Computed values

DFT (r2SCAN) predicts that a carbon substitutional on nitrogen (site 3 of 3) in Ga2NAs (Pm) (1 in 6) has a unit cell dimension a of 6.227 angstrom, a lattice parameter b of 3.547 angstrom, a c-axis lattice parameter of 8.996 angstrom, an average distance from the dopant site to its 4 nearest neighbors of 2.038 angstrom and a change in average atomic volume of -0.111 %.